{"compound": "tetragonal Li2RbF3", "space_group": "I4/mmm, no. 139", "method": "RPA@r2SCAN", "ΔEf [eV/atom]": -3.05}
{"compound": "cubic FeMn3Co4", "space_group": "Im-3m, no. 229", "method": "SCAN+rVV10", "D(E) averaged from about 0.2 eV below to about 0.2 eV above EF [states/eV per atom]": 0.593, "DOS spin polarization near EF [%]": 71.28, "highest spin moment of any atom [Bohr magnetons]": 3.049}
{"compound": "monoclinic PbSi3Ge4", "space_group": "Pm, no. 6", "method": "HSE06", "volume [A^3/atom]": 23.6}
{"compound": "rhombohedral NiSrSi2", "space_group": "R-3m, no. 166", "method": "HSE06", "theoretical energy gap [eV]": 0.00}
{"compound": "wurtzite CdTe", "system": "shear strain of +1.5% between the [11-20] and [1-100] directions", "method": "PET-OMat-S (machine-learned potential)", "strain-induced change in total energy [meV/atom]": 0.303, "tangential stress [GPa]": 0.180}
{"compound": "tetragonal AgPtIn2", "space_group": "P4/mmm, no. 123", "method": "SevenNet-l3i5 (machine-learned potential)", "remark": "doubtful: it relaxed to a cell whose proportions differ from the given one's by over 8%", "single-crystal elastic constant C11 [GPa]": 105.8, "single-crystal elastic constant C12 [GPa]": 81.11, "single-crystal elastic constant C13 [GPa]": 93.12, "single-crystal elastic constant C33 [GPa]": 108.8, "single-crystal elastic constant C44 [GPa]": 13.11}
{"compound": "altaite (PbTe)", "system": "uniaxial [111] strain of +1.2%", "method": "HSE06", "theoretical direct gap Eg,dir [eV]": 1.179, "strain-induced change in total energy [meV/atom]": 0.656, "uniaxial stress (tension positive) [GPa]": 0.511, "expt.": "unstrained PbTe (rocksalt, Fm-3m): smallest direct gap = 0.32 eV (300 K, direct)"}
{"compound": "tetragonal PtPd5", "space_group": "P4/mmm, no. 123", "method": "EAM (force field)", "remark": "without LO-TO splitting", "highest-frequency Γ mode without LO–TO splitting [cm-1]": 209}